## tetragonal BiHgPd4Zn2 [I4/mmm, no. 139]
DFT (r2SCAN) results
net moment: 0.00 μB/atom